Ni2RuSc5 [I4/mcm], neutral nitrogen interstitial (N_i), calculated in a cell of 32 atoms | DFT-r2SCAN | largest atomic shift in the host crystal 0.505 Å
Ti2Se3 [P21/m], neutral Se vacancy (3-fold site), 30-atom cell | DFT-HSE06 (remark: doubtful: the average over energy may be far from the value at the Fermi level itself, and can even change the other way) | average DOS within approximately ±0.4 eV of the Fermi level 0.376 states/eV per atom
Co8MoNb2Ta [P3m1], cobalt-site rhodium (Rh_Co) (site 2 of 4), 1/24 substitution | DFT-PBEsol | energy of substitution 0.0 eV
Ni2La2Ca [Cmmm] | vdW-DF-cx (remark: doubtful: it includes the strain energy of another functional's geometry) | ΔEf -0.2 eV atom⁻¹
LaCN2F [P2_1/m], (110) surface, slab thickness = 12.6 Å | rev-vdW-DF2 | calculated E_gap 2.9 eV
BiTeO4 [C2], bismuth-site tin (Sn_Bi) (site 3 of 3), 1/4 substitution | rMS-RPBEl | total spin moment ms of the cell 0.999 μ_B | max. atomic spin moment ms 0.196 μ_B
Cu2CaAs2 [P4/nmm] | SevenNet-0 (machine-learned potential) | mean atomic volume 18 Å³/atom
AlGa5Co6 [Cmmm], (010) surface, slab thickness = 18.1 Å | DFT-r2SCAN | average distance from each atom to its closest neighbor 2.427 Å | film thickness t from the outermost nuclear positions 16.46 Å | shortest nearest-neighbor distance 2.372 Å
SnIn3Zn4Ba2 [C222] | optB88-vdW | average DOS within approximately ±0.4 eV of the Fermi level 0.415 states/eV per atom
Cd5SSeTe3 [P1], cadmium-site indium (In_Cd) (next to 1 S, 2 Se and 1 Te), 1/15 substitution | r²SCAN+SOC (remark: doubtful: it includes the strain energy of another functional's geometry) | energy of substitution 0.9 eV
Sn4Ir3RhCa2 [P-4m2], neutral tin vacancy (V_Sn) (site 2 of 3), supercell size: 30 atoms, reference: pure elements | r²SCAN+SOC (remark: doubtful: it includes the strain energy of another functional's geometry) | formation energy E_f 2.5 eV
AgCaSr [C2/m], (110) surface, slab thickness = 4.0 Å | DFT (LDA) | average DOS within approximately ±0.2 eV of the Fermi level 0.750 states/eV per atom